First-principles data

Crystal  Space group  System  Theory  Remark  γ_surf [J/m^2]
In3GaTe4  R-3m  (11-20) surface, 10.7 Å film  DFT (PBEsol)  -  0.4
SrS3  P-421m  (100) surface, 10.0 Å film  DFT (LDA)  doubtful: it includes the strain energy of another functional's geometry  0.5
YScMn2CSi2 (010)  Cm  t_film = 7.4 Å  DFT (PBEsol)  -  2.3
NaAsS2  C2/c  (100) surface, 13.2 Å film  HSE03  doubtful: it includes the strain energy of another functional's geometry  0.2